Computed values

| formula | symmetry | system | theory | remark | result |
|---|---|---|---|---|---|
| hexagonal Ga(IO3)3 | P6_3 | N atom occupying an O lattice site, Wyckoff 6c, x = 0.13, y = 0.55, z = 0.79 | HSE06 | - | transition level above valence band (0/-1) 2.17 eV; transition level below conduction band (0/-1) 2.74 eV |
| monoclinic CaZn3O4 | Cm | missing Ca atom | HSE06 | further charges may be stable | transition level above valence band (-1/-2) 1.87 eV; transition level below conduction band (-1/-2) 1.15 eV |